First-principles data

Q: What does r2SCAN on HSE06 geometries give for F on O's site in HfO2 (Pca21) (charge 0, spin 1/2, on the O site with 3 Hf at a mean 2.10 Å, about C1 symmetry, nucleus: Hf with 7 O at 2.07 to 2.19 Å, 3.3 Å from the atom with the most spin) (remark: this charge is never the stable one; the electron may be partly the host's own)?
A: The net unpaired spin inside the atomic Voronoi polyhedron is 0.070 electrons.

Task: estimate the r2SCAN on HSE06 geometries result for a nearest-neighbor Zn_Si–Zn_Si pair in diamond cubic silicon (Fd-3m) (charge 0, spin 1, about D3d symmetry, nucleus: Si with 4 Si at 2.35 to 2.36 Å, 5.87 Å from the atom with the most spin, mean of 12 alike) (remark: the ground state is unsure; probably depends on the cell's size).
Answer: net unpaired spin inside the atomic Voronoi polyhedron 0.007 electrons

Task: estimate the r2SCAN on HSE06 geometries result for C_N in β-silicon nitride (charge 0, spin 1/2, on the N site with 3 Si at a mean 1.73 Å, about C3h symmetry, nucleus: Si with 4 N at 1.73 Å, 4.32 Å from the atom with the most spin, mean of 6 alike).
Answer: net unpaired spin inside the atomic Voronoi polyhedron 0.001 electrons

Task: estimate the r2SCAN on HSE06 geometries result for a nearest-neighbor Ti_Si–V_C pair in 4H-silicon carbide (4H polytype, charge +1, spin 1/2, on the hexagonal site of C and the quasi-cubic site of Si, about Cs symmetry, nucleus: C with 4 Si at 1.86 to 1.89 Å, 3.64 Å from the atom with the most spin, mean of 2 alike).
Answer: net unpaired spin inside the atomic Voronoi polyhedron 0.027 electrons